DFT results

| formula | method | remark | result |
|---|---|---|---|
| palladium monogermanide deposited on cadmium selenide (0001) | r2SCAN | - | specific interface energy γ$_i$ 0.887 J/m² |
| Cmc2$_1$ barium zinc fluoride (010) with a Pm$\bar{3}$m LaPb$_3$(110) overlayer | r²SCAN+rVV10 with HSE06 band edges | this method failed a lab check: a barrier's change between two metals on one substrate | n-type Schottky barrier height 0.323 eV; p-type Schottky barrier height 6.84 eV |
| molybdenum ditelluride/WSeTe van der Waals heterostructure | HSE06 with r²SCAN's spin-orbit shift | - | computed band gap of WSeTe 1.49 eV; computed band gap of MoTe$_2$ 1.37 eV |
| Pnma dinickel silicide (001) on top of Ama2 Sr$_2$GeSe$_4$(010) | r²SCAN+rVV10 | this method failed a lab check: work of separation | W$_{sep}$ 1.05 J/m² |